Simulation summary

PBEsol + Landauer transport gives Mo at the Σ11 (113)[11̄0] STGB in fcc Cu (sitting substitutionally on Cu positions, solute excess counted as 4.72 solute atoms per nm²) (remark: the same calculation in r2SCAN missed its lab check on pure metals' clean boundaries; what a magnetic solute adds depends strongly on the functional; the functionals differ on the solute's moment; may not be converged; its magnetic state is unsure) an AR_↑ of 2.27 fΩ m² and a spin-down specific resistance of 2.27 fΩ m². PBEsol + Landauer transport predicts that the Σ5 (310)[001] symmetric tilt GB in CsCl-type RuAl with Mn on Al sites (solute concentration per unit boundary area: 1.18 nm⁻²) (remark: the same calculation in r2SCAN missed its lab check on pure metals' clean boundaries; what a magnetic solute adds depends strongly on the functional; may not be converged) has an AR_↑ of 4.50 fΩ m² and a spin-down specific resistance of 4.45 fΩ m².